Computed values

| Compound | Symmetry | Case | Method | Result |
|---|---|---|---|---|
| cinnabar HgTe | - | aluminum dopant on a mercury site, on 1 of 12 sublattice sites | r²SCAN | substitution energy -0.08 eV |
| Pt₄GaSn | P4/mmm | neutral platinum-on-gallium antisite defect, 24-atom host supercell | SCAN+rVV10 | density of states within about 0.4 eV of the Fermi level 0.465 states/eV per atom |
| Cs₂HfCl₄Br₂(010) surface | C2/m | 14.7 Å thick film | HSE06 | mean distance to the nearest neighbour 2.730 Å; distance between the film's outermost nuclei 14.62 Å; shortest distance between two atoms 2.387 Å |
| MoMnGaC | P63mc | N substituting for C, 1 in 8 | r2SCAN+rVV10 | density of states within about 0.4 eV of the Fermi level 0.478 states/eV per atom; spin polarisation near the Fermi level -7.51 %; net spin moment of the cell 20.82 μB; largest spin moment on one atom 3.163 μB |
| ZrCuSiP(100) surface | P4/nmm | 7.1 Å thick film | r²SCAN | work function 4.71 eV |
| Sc₃CoIn | P6₃/mmc | iron dopant on a cobalt site, on 1 of 6 sublattice sites | r2SCAN+rVV10 | substitution energy 0.92 eV |
| ordered Sc₀.₃₇₅In₀.₂₅Al₀.₃₇₅N | P3m1 | - | PBEsol | mean electronic relative permittivity 6.149; long-wavelength refractive index (mean over directions) 2.480 |
| Ti₄MnCo₅(110) surface | P4/mmm | 8.3 Å thick film | PBEsol | mean distance to the nearest neighbour 2.416 Å; distance between the film's outermost nuclei 6.392 Å; shortest distance between two atoms 2.283 Å |